Computed values

Sn5C2Si3 [#44] / PBEsol / electronic DOS in a window of about ±0.2 eV centered on the Fermi energy: 0.212 states/eV per atom
Ca2Ni4AgSb3 [P-4m2] / HISS / electronic DOS in a window of about ±0.2 eV centered on the Fermi energy: 0.374 states/eV per atom
Fe7Ge [#139] / TASK / electronic DOS in a window of about ±0.2 eV centered on the Fermi energy: 0.499 states/eV per atom / spin polarization around the Fermi energy: -42.65 % / largest atomic spin magnetic moment: 2.814 μ_B
Ti2CoAl2 [#160] / LDA / electronic DOS in a window of about ±0.2 eV centered on the Fermi energy: 0.993 states/eV per atom / spin polarization around the Fermi energy: -3.37 % / largest atomic spin magnetic moment: 0.153 μ_B
HfZrB2 [P4/mmm] / r2SCAN / electronic DOS in a window of about ±0.2 eV centered on the Fermi energy: 0.548 states/eV per atom / mean carrier speed at the Fermi energy: 6.865 10⁵ m/s
Zr4N [#64] / LDA / electronic DOS in a window of about ±0.2 eV centered on the Fermi energy: 0.786 states/eV per atom
Mg3YLu2Co2Au [Amm2] / PBEsol / electronic DOS in a window of about ±0.2 eV centered on the Fermi energy: 0.766 states/eV per atom
Ca2Pt2Zn [Immm] / rev-vdW-DF2 / electronic DOS in a window of about ±0.2 eV centered on the Fermi energy: 0.409 states/eV per atom
Ti2MnPt2CoAl2 [#115] / PBEsol / electronic DOS in a window of about ±0.2 eV centered on the Fermi energy: 0.657 states/eV per atom / spin polarization around the Fermi energy: -21.98 % / largest atomic spin magnetic moment: 0.990 μ_B
Y4AuAsSe2 [#10], +0.8% uniaxial strain along [010] / r2SCAN / electronic DOS in a window of about ±0.2 eV centered on the Fermi energy: 0.543 states/eV per atom / strain energy E_s: 0.408 meV atom⁻¹ / axial stress under uniaxial loading (tensile positive): 0.696 GPa
La2VNiO6 [#148] / PBEsol (remark: not the ground state) / electronic DOS in a window of about ±0.2 eV centered on the Fermi energy: 0.569 states/eV per atom / spin polarization around the Fermi energy: 41.10 % / largest atomic spin magnetic moment: 1.354 μ_B
Ba2IrAu [#160], -2.4% biaxial strain in the (0001) plane / PBEsol (remark: doubtful: the average over energy may be far from the value at the Fermi level itself, and can even change the other way) / electronic DOS in a window of about ±0.2 eV centered on the Fermi energy: 0.687 states/eV per atom
Pt2Pb5 [#166] / optB88-vdW / electronic DOS in a window of about ±0.2 eV centered on the Fermi energy: 0.508 states/eV per atom
ZrTaAu8 [#65] / SCAN / electronic DOS in a window of about ±0.2 eV centered on the Fermi energy: 0.460 states/eV per atom
TiPdNiGa [#216] / AM05 / electronic DOS in a window of about ±0.2 eV centered on the Fermi energy: 0.815 states/eV per atom / mean carrier speed at the Fermi energy: 2.843 10⁵ m/s
Ti5Pt [#65], +3% uniaxial strain along [010], other dimensions held / v2-sregTM / electronic DOS in a window of about ±0.2 eV centered on the Fermi energy: 1.189 states/eV per atom